We ran RPBE//rev-vdW-DF2 on the reaction H2* → 2 H* on Si-terminated tetragonal MoSi2(112) precovered with 12.1 Si per nm² (1.24 nm² cell) (remark: the surface itself rearranges; the layer rearranges into a lower form than its reference) and found that its activation energy (E$_a$) relative to the adsorbed reactant state is 0.80 eV, its E$_a$ of the reverse step, with the products adsorbed apart as the reference is 1.81 eV and its apparent activation energy relative to the gas-phase reactant is 0.83 eV.
When W on In's site in InGaZnO4 in P2/m (with its cations ordered, in its lowest form at each charge) is calculated with r2SCAN meta-GGA (remark: the supercell may bias an open shell's anisotropy; not checked against measurements), the linear strain dependence of the formation energy under in-plane biaxial tension on (001), defect charge +2, Fermi level pinned at the valence band edge is 177 meV/% and the strain derivative of the defect formation energy under uniaxial tension along [100], charge state +2, Fermi level at the VBM is 34 meV/%.